DFT results

r2SCAN gives Ru2OsIr in Pmm2 a magnetic moment per atom of 0.0 Bohr magnetons per atom.
r2SCAN gives LiLaO2 in Cmcm a magnetic moment per atom of 0.0 Bohr magnetons per atom.
r2SCAN predicts that ScRh2Al in P63/mmc has a magnetic moment per atom of 0.0 Bohr magnetons per atom.
r2SCAN predicts that B1 HoN (remark: 4f moments left out) has a magnetic moment per atom of 0.0 Bohr magnetons per atom. In the lab, it shows a saturation moment per atom of 4.6 μB (0 K).
PBE gives Sr2MnSbO6 in I4/m a magnetic moment per atom of 0.0 Bohr magnetons per atom.
r2SCAN gives ZnS2O7 in P-1 a magnetic moment per atom of 0.0 Bohr magnetons per atom.
r2SCAN predicts that ZrPd2Zn in P63/mmc has a magnetic moment per atom of 0.0 Bohr magnetons per atom.
r2SCAN gives Ni9H in P-3m1 (remark: the magnetic order is undecided) a magnetic moment per atom of 0.6 Bohr magnetons per atom.